First-principles data

rhombohedral BiCsS2 [R3m] was studied in DFT (LDA), where its reciprocal of the direction-averaged inverse hole effective mass equals 1.319 mₑ.
Mg2CdZn2Se5 [R3m] was studied in MN12-L, where its reciprocal of the direction-averaged inverse hole effective mass equals 0.440 mₑ.
CsCuSi2 [P42/mmc] was studied in DFT-r2SCAN (remark: doubtful), where its reciprocal of the direction-averaged inverse hole effective mass equals 0.686 mₑ.
Sc6GaN7 [R-3] was studied in DFT-PBEsol, where its reciprocal of the direction-averaged inverse hole effective mass equals 0.388 mₑ, its G_VRH equals 146.8 GPa, its VRH-averaged elastic modulus E equals 357.8 GPa, its elastic stiffness constant C11 equals 418.1 GPa and its elastic stiffness constant C12 equals 114.8 GPa.
monoclinic YGdO2F2 [C2/m] was studied in DFT-PBEsol (remark: doubtful), where its reciprocal of the direction-averaged inverse hole effective mass equals 3.744 mₑ.
Within PBEsol+D3(BJ), triclinic Ga2ZnSTeSe2 [P1] is found to have a reciprocal of the direction-averaged inverse hole effective mass of 0.268 mₑ and an excess enthalpy over a mechanical mixture of P1 ZnGa2SSe3 and P1 ZnGa2STe3 of 6.707 meV/atom.
Within TASK, tetragonal GePbS4 [I-4] (remark: doubtful) is found to have a reciprocal of the direction-averaged inverse hole effective mass of 0.751 mₑ.
Within rVV10, triclinic I8Br3Cl [P1] is found to have a reciprocal of the direction-averaged inverse hole effective mass of 1.762 mₑ, a G_VRH of 4.60 GPa, a VRH-averaged elastic modulus E of 12.22 GPa, a largest normal-mode wavenumber at the simulation cell's Brillouin-zone center of 205.8 cm⁻¹, an excess enthalpy over a mechanical mixture of P1 I2Br and P1 I2Cl of 3.243 meV/atom and a VRH Poisson's ratio of 0.327.
orthorhombic Zn3Se2Te [Imm2] was studied in OFR2, where its reciprocal of the direction-averaged inverse hole effective mass equals 0.248 mₑ.
rhombohedral NbScCa2O6 [R-3] was studied in DFT-r2SCAN, where its reciprocal of the direction-averaged inverse hole effective mass equals 0.779 mₑ.
Within DFT (LDA), monoclinic PbLi2K2O4 [C2/m] is found to have a reciprocal of the direction-averaged inverse hole effective mass of 2.825 mₑ.
Cs2Rb2BeP2 [R-3m] was studied in DFT-PBEsol, where its reciprocal of the direction-averaged inverse hole effective mass equals 1.301 mₑ, its G_VRH equals 6.55 GPa, its VRH-averaged elastic modulus E equals 17.31 GPa, its elastic stiffness constant C11 equals 27.08 GPa, its elastic stiffness constant C12 equals 11.71 GPa and its elastic stiffness constant C13 equals 7.96 GPa.
Within DFT-r2SCAN, tetragonal SnZnNa2S4 [I-42m] is found to have a reciprocal of the direction-averaged inverse hole effective mass of 1.581 mₑ and a largest normal-mode wavenumber at the simulation cell's Brillouin-zone center of 343.8 cm⁻¹.
Ag2GaAlO4 [I-4] was studied in DFT-HSE06 (remark: doubtful), where its reciprocal of the direction-averaged inverse hole effective mass equals 2.393 mₑ.
monoclinic SnPb2BaTe4 [P2/m] was studied in optPBE-vdW (remark: doubtful), where its reciprocal of the direction-averaged inverse hole effective mass equals 0.206 mₑ.
trigonal PtHf2S2Se4 [P3m1] was studied in rVV10 (remark: doubtful: the gap is so narrow that the bands may be inverted), where its reciprocal of the direction-averaged inverse hole effective mass equals 0.817 mₑ.